Hf$_2$ZrGeO$_8$ (space group P2, no. 3) / DFT-r2SCAN / heat of formation: -3.29 eV per atom